| Crystal | Symmetry | Method | CBM effective mass [m₀] |
|---|---|---|---|
| MgCd2Zn2S5 | Imm2 | HISS+SOC | 0.23 |